Computed values

When a shorted capacitor of wurtzite Al0.67Sc0.33N (0001) between Pt(111) electrodes (8 cation planes thick, ordered alloy with zigzag chains of the rarer cation, fcc Pt strained to fit the film, abrupt single-domain model, polarized from bottom to top, with one N moved from the film's outermost layer into the electrode at the top interface, one per 55 Å², neutral cell) is calculated with RPBE on r²SCAN+rVV10 geometries (remark: not checked against measurements), the energy to move that N into the electrode is 3.30 eV.